First-principles data

CsSb4O6I (P6/mmm) | r2SCAN+rVV10 | hole effective mass m_h* in the (001) plane 0.60 mₑ | m*_h,∥c 6.8 mₑ
Y2Zn7Ga (P-4m2) | r2SCAN meta-GGA | maximum ρλ over the transport axes 14.7 ×10⁻¹⁶ Ω m²
TaNbFe2 (P4/mmm) | r2SCAN meta-GGA | Nb NQCC (absolute value) 1.66 MHz | frequency of the uppermost Nb NQR line 0.276 MHz | V_zz at the Fe nucleus 0.05 ×10²¹ V/m² | iron electric field gradient (EFG) asymmetry parameter 0.00
PdHCl5 (Cm) | r2SCAN+rVV10 | cell volume per atom 21 Å³ per atom
ThH2S (Pmmn) | r2SCAN meta-GGA | m_e* 1.00 mₑ
SrPtNpO6 (P-31c) | r2SCAN meta-GGA | net magnetic moment μ 0.1 μB/atom
KNpTe2 (R-3m) | HSE06 hybrid DFT | calculated direct band gap 1.73 eV
RbBiBe2Cl8 (R-3) | r2SCAN+rVV10 | Bi NQCC (absolute value) 10.5 MHz | frequency of the uppermost Bi NQR line 1.76 MHz | V_zz at the Be nucleus -0.40 ×10²¹ V/m² | beryllium electric field gradient (EFG) asymmetry parameter 0.00 | Be NQCC (absolute value) 0.514 MHz | frequency of the uppermost Be NQR line 0.257 MHz